Q: What does r²SCAN give for cubic GaMg (space group #221)?
A: The formation enthalpy is -0.1 eV atom⁻¹.
Experiment gives GaMg (I41/a) a formation enthalpy of -21.07 kJ/mol (derived from measured fusion and liquid mixing enthalpies, fusion and mixing calorimetry).